| crystal | theory | remark | dissociation energy at 0 K [eV] |
|---|---|---|---|
| dissociation of SnF(OH)2⁺ into SnF(OH)⁺ and OH in the gas phase | ωB97M-V//ωB97X-D3(BJ) | not checked against measurements | 3.17 |
| gas-phase reaction SiFClI2⁻ → SiFI2⁻ + Cl | ωB97M-V//ωB97X-D3(BJ) | not checked against measurements | 2.82 |